Q: What does r²SCAN give for Zr$_{20}$Y$_{17}$N$_{40}$ [R3m, rhombohedral]?
A: The net spin moment is 0.00 μB/atom.

Task: estimate the PBEsol result for Cd$_{3}$V$_{14}$C$_{7}$ [P-3m1, trigonal].
Answer: net spin moment 0.00 μB/atom